Computed values

formula, system, functional, remark, result
antipolar Pbca ZrO₂ (100) slab in vacuum (6 cation layers), "indices for (a, b, c) = (10.1, 5.3, 5.1) Å, 4 H₂O(ads) per 27 Å² on each side", LDA on r²SCAN+rVV10 geometries, the same calculation in r2SCAN+rVV10 missed its lab check; the bare film is only metastable, total-energy change on adsorption per H₂O added to the pristine slab (negative if stabilizing) -1.551 eV
antipolar Pbca HfO₂ (010) slab in vacuum (6 cation layers), "Miller indices referred to a 10.0 × 5.2 × 5.0 Å cell, NH substituted for O, 2 per 50 Å² surface cell on each side", one-shot HSE06 on r²SCAN+rVV10 orbitals and geometries, not checked against measurements; the bare film is only metastable, "reaction energy ΔE per replacement of O with NH on the pristine film, consuming NH₃ and releasing H₂O (negative if favourable) 0.819 eV"